According to diffusion Monte Carlo on cohesion (with LDA's fixed nodes), CsBeAsO4 (space group Pna2_1) has a cohesive energy E_coh from diffusion quantum Monte Carlo of 4.76 eV atom⁻¹.